## CrSc7O12 (space group C2/c)
HSE06 results
remark: the magnetic order is undecided
net magnetization: 0.15 Bohr magnetons per atom

## TiScN2 (space group I41/amd)
r²SCAN results
net magnetization: 0.00 Bohr magnetons per atom

## NaCaO2H (space group Cmcm)
r2SCAN+rVV10 results
net magnetization: 0.00 Bohr magnetons per atom

## Zr6Y2BaN9 (space group C2/m)
r²SCAN results
net magnetization: 0.00 Bohr magnetons per atom